Simulation summary

Task: estimate the DFT-r2SCAN result for Al on Ga's site with added H near the interface of amorphous Al2O3 on amorphous InGa3Zn2O8 (0.3 Å into the amorphous InGa3Zn2O8 from interface 1) (remark: one site in one model; not checked against measurements).
Answer: passivation energy with respect to molecular H2 for EF at midgap of amorphous InGa3Zn2O8 (exothermic < 0) -1.50 eV

Task: estimate the DFT-r2SCAN result for O vacancy with added H near the amorphous Al2O3/amorphous InGaZn4O7 interface (z = 6.4 Å into amorphous InGaZn4O7, with z = 0 at interface 1) (remark: one site in one model; a lower structure may be missing; the passivant doesn't stay bonded at the defect; includes a wider rearrangement of the stack; not checked against measurements).
Answer: passivation energy with respect to molecular H2 for EF at midgap of amorphous InGaZn4O7 (exothermic < 0) -1.37 eV

Task: estimate the HISS result for H added to a threefold-coordinated C atom (bonded to three Si) near the interface of SiO2 with the polar surfaces of 4H-SiC (model 3) (d = 0.9 Å into 4H-SiC, interface 2: SiO2/C-face 4H-SiC(000-1)) (remark: one site in one model; a lower structure may be missing; the same calculation in HSE06 missed its lab check).
Answer: passivation reaction energy Er w.r.t. H2 molecules, with the Fermi energy at the centre of the 4H-SiC band gap (negative values exothermic) -2.21 eV

Task: estimate the DFT-r2SCAN result for a threefold-coordinated Si defect (bonded to three Si) to which H is added, near the interface of Al2O3 on (001)-oriented Si (0.6 Å deep in Si, interface 2, bottom Si(001)/Al2O3 interface) (remark: one site in one model; a lower structure may be missing; the same calculation in HSE06 missed its lab check).
Answer: passivation reaction energy ΔEr (products minus reactants, H2 molecules as the atom reservoir, EF at mid-gap of Si) -1.16 eV

Q: What does DFT-HSE06 give for O vacancy with added H near the amorphous HfO2/amorphous In2O3 interface (z = 2.0 Å into amorphous HfO2, with z = 0 at interface 1) (remark: one site in one model; a lower structure may be missing; the passivant doesn't stay bonded at the defect; not checked against measurements)?
A: The passivation energy with respect to molecular H2 for EF at midgap of amorphous In2O3 (exothermic < 0) is -2.57 eV.

Task: estimate the DFT-r2SCAN result for O vacancy with 2 added H atoms near the amorphous Al2O3/amorphous InGaZnO4 interface (z = 0.4 Å into amorphous Al2O3, with z = 0 at interface 2) (remark: one site in one model; includes a wider rearrangement of the stack; an unsure charge correction; a lower structure may be missing; the passivant doesn't stay bonded at the defect; not checked against measurements).
Answer: passivation energy with respect to molecular H2 for EF at midgap of amorphous InGaZnO4 (exothermic < 0) -2.73 eV

Q: What does HISS give for a Ga vacancy decorated with 2 H near the a-HfO2/a-InGa3Zn2O8 heterointerface (z = 3.0 Å into amorphous InGa3Zn2O8, with z = 0 at interface 1) (remark: one site in one model; includes a wider rearrangement of the stack; the passivant doesn't stay bonded at the defect; an unsure charge correction; not checked against measurements)?
A: The passivation energy with respect to molecular H2 for EF at midgap of amorphous InGa3Zn2O8 (exothermic < 0) is -4.72 eV.

Task: estimate the DFT-r2SCAN result for Ti replacing In, plus added H, near the interface of an amorphous HfO2 layer on amorphous In3GaZn2O8 (z = 3.1 Å into amorphous In3GaZn2O8, with z = 0 at interface 1) (remark: one site in one model; not checked against measurements).
Answer: passivation energy with respect to molecular H2 for EF at midgap of amorphous In3GaZn2O8 (exothermic < 0) -1.08 eV

Q: What does HISS give for an N dangling bond (backed by two Si) with added H near the interface of Si4O5N2 on Si(001) (3.7 Å into the amorphous Si4O5N2 from interface 2) (remark: one site in one model; a lower structure may be missing; not checked against measurements)?
A: The passivation reaction energy ΔEr (products minus reactants, H2 molecules as the atom reservoir, EF at mid-gap of Si) is -2.48 eV.

Q: What does r2SCAN+rVV10 give for an O DB (two Al backbonds) + H near the a-Al2O3/ML-MoS2 interface (z = 2.0 Å into amorphous Al2O3, with z = 0 at interface 2) (remark: one site in one model; a lower structure may be missing; a lower state of another sort isn't counted; not checked against measurements)?
A: The passivation reaction energy (negative if exothermic) exchanging atoms with H2 molecules (Fermi level at mid-gap of monolayer MoS2) is -2.15 eV.

Q: What does HISS give for substitutional zinc on the indium site with additional hydrogen in the vicinity of the amorphous Al2O3/bixbyite In2O3(001) interface (3.9 Å from interface 1, on the bixbyite In2O3 side) (remark: one site in one model; not checked against measurements)?
A: The reaction energy ΔE for passivation with a reservoir of H2 molecules and the Fermi level in the middle of the bixbyite In2O3 band gap (exothermic if ΔE < 0) is -2.40 eV.

Q: What does DFT-HSE06 give for a threefold-coordinated Ge defect (bonded to three Ge) to which H is added, near the interface of HfO2 on (001)-oriented Ge (0.6 Å deep in Ge, interface 2, bottom Ge(001)/HfO2 interface) (remark: one site in one model; a lower structure may be missing; not checked against measurements)?
A: The passivation reaction energy ΔEr (products minus reactants, H2 molecules as the atom reservoir, EF at mid-gap of Ge) is -0.47 eV.

Q: What does DFT-r2SCAN give for a Si dangling bond (backed by two O and one Si) with added H near the interface of SiO2 on Si(001) (model 2) (z = 0.9 Å into amorphous SiO2, with z = 0 at interface 1) (remark: one site in one model; the defect moves or rebonds away from this site; a lower structure may be missing; the same calculation in HSE06 missed its lab check)?
A: The passivation reaction energy ΔEr (products minus reactants, H2 molecules as the atom reservoir, EF at mid-gap of Si) is -0.27 eV.

Task: estimate the DFT-HSE06 result for a Si dangling bond (backed by two O and one Si) with added H near the interface of SiO2 on Si0.75Ge0.25(110) strained to Si (z = 1.4 Å into amorphous SiO2, with z = 0 at interface 1) (remark: one site in one model; a lower structure may be missing; this method missed its lab check).
Answer: defect passivation energy with a reservoir of H2 molecules and a mid-gap Fermi level in Si0.75Ge0.25 (negative for an exothermic reaction) -1.53 eV

Task: estimate the HISS result for an O vacancy with added 2 H near the interface of amorphous SiO2 on amorphous InGaZnO4 (0.8 Å into the amorphous InGaZnO4 from interface 1) (remark: one site in one model; a lower structure may be missing; the passivant doesn't stay bonded at the defect; includes a wider rearrangement of the stack; an unsure charge correction; its depth differs with its charge; not checked against measurements).
Answer: passivation energy with respect to molecular H2 for EF at midgap of amorphous InGaZnO4 (exothermic < 0) -4.40 eV

Q: What does DFT-HSE06 give for N on O's site with added H near the interface of amorphous HfO2 on amorphous InGaZn4O7 (2.7 Å into the amorphous InGaZn4O7 from interface 1) (remark: one site in one model; includes a wider rearrangement of the stack; the passivant doesn't stay bonded at the defect; not checked against measurements)?
A: The passivation energy with respect to molecular H2 for EF at midgap of amorphous InGaZn4O7 (exothermic < 0) is -1.93 eV.